At the r²SCAN+rVV10//rev-vdW-DF2 level, the dissociation of adsorbed SiHI2 into adsorbed SiHI and I on the Ni/Si-terminated NiSi(111) surface (remark: the same calculation in rev-vdW-DF2 missed its lab check) shows an activation barrier from the adsorbed reactant of 0.08 eV.
At the CCSD(T)//ωB97X-D3(BJ) level, the gas-phase dissociation GaMe(NH3) → GaMe + NH3 (remark: not checked against measurements) shows a bond dissociation energy at 0 K of 0.29 eV.
At the DD-RSH-CAM level, a sulfur dopant on an oxygen site in ordered Hf0.5Zr0.5O2 (P-1, No. 2) (an ordered alloy, on the 2i site with 1 Hf + 2 Zr + 1 O neighbours at a mean 2.20 Å) (remark: this charge state isn't settled) shows a distance from the S atom to its nearest neighbour, Hf (charge 0) of 2.38 Å, a displacement of the S atom from the lattice site (charge 0) of 0.78 Å, a distance from the S atom to its nearest neighbour, Hf (charge -2) of 2.38 Å and a displacement of the S atom from the lattice site (charge -2) of 1.16 Å.
According to B3LYP-D4/C-PCM, the intermediate in the aqueous cleavage of the Si-Ge bond of Si(GeH3)3-GeH3 (a cluster model of SiGe) by water (3 further explicit waters, in pure water, direct path with no adduct; at this point: with the bond broken and a new group on the center) has a Si-Ge distance (bond to the leaving group) of 4.095 Å, a Si-O distance (new bond) of 1.690 Å and an angle between the new bond and the bond to the leaving group of 49 degrees.